We ran HSE06 on Ag8InGa7O16 (R-3m) and found that its magnetic moment per atom is 0.00 μB per atom. When Hg3In (Pm-3m) is calculated with r2SCAN, the magnetic moment per atom is 0.00 μB per atom. We ran r2SCAN+U on CaCu2V2O8 (P2_1/c) and found that its magnetic moment per atom is 0.00 μB per atom. We ran r2SCANh on Ag2BeGeS4 (I-4) and found that its magnetic moment per atom is 0.00 μB per atom. When UCrC2 (Pnma) is calculated with r2SCAN, the magnetic moment per atom is 0.00 μB per atom. We ran PBE0 on Zn7Ta8VO28 (P1) (remark: the magnetic order is undecided) and found that its magnetic moment per atom is 0.07 μB per atom. We ran B3LYP on CaZn16Be15Se32 (I-4) and found that its magnetic moment per atom is 0.00 μB per atom. We ran r2SCAN+U on CuNbO3 (R3c) and found that its magnetic moment per atom is 0.00 μB per atom. We ran r2SCAN on Ba2HoBiO6 (Fm-3m) (remark: 4f moments left out) and found that its magnetic moment per atom is 0.00 μB per atom. We ran r2SCAN on Ti7RuAl24 (P4/mmm) and found that its magnetic moment per atom is 0.00 μB per atom. When orthorhombic Ni2Ge is calculated with LDA, the magnetic moment per atom is 0.00 μB per atom. When Bi8Se3 (R-3m) is calculated with r2SCAN+rVV10, the magnetic moment per atom is 0.00 μB per atom. We ran r2SCAN on Zr4CuN2 (I4/mmm) (remark: the magnetic order is undecided) and found that its magnetic moment per atom is 0.00 μB per atom. When V3Pd (Fm-3m) is calculated with r2SCAN (remark: the magnetic order is undecided), the magnetic moment per atom is 0.28 μB per atom. When Sr2GdMoO6 (P2_1/c) is calculated with r2SCAN (remark: the magnetic order is undecided), the magnetic moment per atom is 0.80 μB per atom. When Pd5InAs (P4/mmm) is calculated with PBEsol, the magnetic moment per atom is 0.00 μB per atom.